First-principles data

Crystal  Space group  System  Functional  Result
RhPt₅  -  (100) surface slab, thickness ≈ 10 Å, Pd substituted for the outermost Pt  optB88-vdW  workfunction 5.2 eV
Sc₄Rh₂CoZn  #166  iridium-on-rhodium substitution (IrRh), on 1 of 8 sublattice sites  r²SCAN  a 4.537 Å; unit-cell edge length c 22.36 Å; average of the 14 shortest interatomic distances from the doping site 2.966 Å; change in average atomic volume -0.026 %